Simulation summary

Formula	Space group	Theory	Lowest ω_opt(Γ) (< 0 if imaginary) [cm-1]
Hg3Zn2Se2Te3	Cm, monoclinic	PBEsol	21.06